Crystal & Space group & System & Method & Remark & Mean initial-state C 1s binding energy shift of 2 atoms at 1.7 Å from the defect centre, relative to the pristine crystal [eV] & Mean initial-state Si 2p binding energy shift of 2 atoms at 2.2 Å from the defect centre, relative to the pristine crystal [eV] & C 1s binding energy shift relative to defect-free bulk in the initial-state approximation (single atom 2.5 Å from the defect centre) [eV] & Mean initial-state Si 2p binding energy shift of 2 atoms at 2.6 Å from the defect centre, relative to the pristine crystal [eV] & C 1s binding energy shift relative to defect-free bulk in the initial-state approximation (single atom 2.7 Å from the defect centre) [eV] & C 1s binding energy shift relative to defect-free bulk in the initial-state approximation (single atom 2.8 Å from the defect centre) [eV] \\
\hline
4H-silicon carbide & P6$_{3}$mc & As replacing Si next to interstitial F (As$_{\mathrm{Si}}$–F$_{\mathrm{i}}$), 4H polytype, 0 charge state, Si site with 4 C neighbors at 1.88–1.89 Å & r²SCAN & such values missed their lab check & 0.69 & 0.24 & -0.36 & 0.11 & 0.88 & -0.15 \\